SnAlSe (P4/nmm) was studied in HSE06 (remark: doubtful: the cell is unstable against strain in DFT), where its stiffness matrix element C11 equals 66.18 GPa, its stiffness matrix element C12 equals 77.63 GPa, its stiffness matrix element C13 equals 24.29 GPa, its stiffness matrix element C33 equals 69.88 GPa and its stiffness matrix element C44 equals -4.56 GPa.
rhombohedral CuLa₂ (R-3m) was studied in PBEsol (remark: doubtful: the cell is unstable against strain in DFT), where its stiffness matrix element C11 equals 28.56 GPa, its stiffness matrix element C12 equals 51.46 GPa, its stiffness matrix element C13 equals 29.14 GPa, its stiffness matrix element C33 equals 34.97 GPa and its stiffness matrix element C44 equals 13.34 GPa.
Within PET-OMAD-S (machine-learned potential), tetragonal Ag₂RhNb (P4/mmm) (remark: doubtful: the cell is unstable against strain in DFT) is found to have a stiffness matrix element C11 of 206.1 GPa, a stiffness matrix element C12 of 221.8 GPa, a stiffness matrix element C13 of 125.7 GPa, a stiffness matrix element C33 of 182.4 GPa and a stiffness matrix element C44 of 38.32 GPa.
Within PET-OMAD-S (machine-learned potential), tetragonal Zn₃AuCu₂ (P4/mmm) (remark: doubtful: it relaxed to a cell whose proportions differ from the given one's by over 8%) is found to have a stiffness matrix element C11 of 125.5 GPa, a stiffness matrix element C12 of 127.5 GPa, a stiffness matrix element C13 of 119.4 GPa, a stiffness matrix element C33 of 147.4 GPa and a stiffness matrix element C44 of 74.05 GPa.
Within BLYP+D3(BJ), tetragonal MgCs₂I₂Cl₂ (I4/mmm) is found to have a stiffness matrix element C11 of 31.05 GPa, a stiffness matrix element C12 of 18.57 GPa, a stiffness matrix element C13 of 7.77 GPa, a stiffness matrix element C33 of 36.40 GPa, a stiffness matrix element C44 of -0.28 GPa and a frequency of the highest optical mode at Γ in the computed cell of 215.1 cm^-1.
tetragonal AgBSe₂ (I-42d) was studied in PBEsol (remark: doubtful: the cell is unstable against strain in DFT), where its stiffness matrix element C11 equals 125.7 GPa, its stiffness matrix element C12 equals 75.13 GPa, its stiffness matrix element C13 equals 71.71 GPa, its stiffness matrix element C33 equals 90.27 GPa and its stiffness matrix element C44 equals -21.31 GPa.
rhombohedral SnZnPb₂Te₄ (R-3m) was studied in MACE-MPA-0 (machine-learned potential), where its stiffness matrix element C11 equals 40.22 GPa, its stiffness matrix element C12 equals 46.74 GPa, its stiffness matrix element C13 equals 32.15 GPa, its stiffness matrix element C33 equals 62.86 GPa and its stiffness matrix element C44 equals 13.06 GPa.
Within PET-OMat-S (machine-learned potential), ZnTa3B8 (P6/mmm) (remark: doubtful: the cell is unstable against strain in DFT) is found to have a stiffness matrix element C11 of 546.5 GPa, a stiffness matrix element C12 of 66.56 GPa, a stiffness matrix element C13 of 154.5 GPa, a stiffness matrix element C33 of 344.4 GPa and a stiffness matrix element C44 of -378.4 GPa.
Within MACE-MPA-0 (machine-learned potential), GaInS2 (R3m) is found to have a stiffness matrix element C11 of 61.54 GPa, a stiffness matrix element C12 of 70.76 GPa, a stiffness matrix element C13 of 13.13 GPa, a stiffness matrix element C33 of 36.32 GPa and a stiffness matrix element C44 of 7.90 GPa.
rhombohedral HgNa₂Cs₂As₂ (R-3m) was studied in PET-MAD-S 1.6 (machine-learned potential), where its stiffness matrix element C11 equals 23.41 GPa, its stiffness matrix element C12 equals 8.10 GPa, its stiffness matrix element C13 equals 10.56 GPa, its stiffness matrix element C33 equals 31.22 GPa and its stiffness matrix element C44 equals -3.09 GPa.
TiAl3-type Pt₃Ta was studied in EAM (force field), where its stiffness matrix element C11 equals 223.3 GPa, its stiffness matrix element C12 equals 231.8 GPa, its stiffness matrix element C13 equals 175.0 GPa, its stiffness matrix element C33 equals 172.2 GPa and its stiffness matrix element C44 equals 41.10 GPa.
Within PET-OMat-S (machine-learned potential), tetragonal ZnTaGe₂ (P4/nmm) (remark: doubtful: the cell is unstable against strain in DFT) is found to have a stiffness matrix element C11 of 166.4 GPa, a stiffness matrix element C12 of 138.3 GPa, a stiffness matrix element C13 of 93.35 GPa, a stiffness matrix element C33 of 129.1 GPa and a stiffness matrix element C44 of -42.40 GPa.